First-principles data

Crystal & Symmetry & System & Theory & Result \\
\hline
Pb$_6$Se$_5$ & C2/m & - & r2SCAN+rVV10 & B$_0$ 41 GPa \\
La$_4$PtSi$_5$O$_{18}$ & P1 & - & r²SCAN & net spin moment 0.00 μB per atom \\
Y$_2$Se$_3$ & Fddd & - & a calculation of effective masses (r2SCAN on HSE06's structure, without spin-orbit coupling) & mean hole effective mass m$_h$* 0.93 m_e; lowest hole effective mass in any crystal direction 0.85 m_e; m$_h$* along the heaviest direction 1.02 m_e; valence-band DOS effective mass 1.66 m_e; energy separation to the next band at the valence band maximum 0.01 eV; minimum splitting between the top two valence bands near the VBM 0.00 eV \\
Ag$_2$CdSiS$_4$ & I$\bar{4}$2m & Co$_{Ag}$ & the study of a defect (r2SCAN, against HSE06's band edges) & defect formation energy (DFE) with E$_F$ at the center of the band gap, under defect-favoring growth conditions 0.68 eV \\
ordered ZrSn$_{0.25}$Si$_{1.75}$ & P$\bar{1}$ & - & r²SCAN & net spin moment 0.00 μB per atom \\
ordered Hg$_{0.25}$Cd$_{0.75}$Se & P$\bar{4}$3m & - & HSE & theoretical band gap 1.06 eV \\
TiMoB & Cmcm & - & r2SCAN+rVV10 & net spin moment 0.00 μB per atom \\
GdAl$_3$ & Pm$\bar{3}$m & - & r²SCAN & average energy of a set of vacancies 1.52 eV \\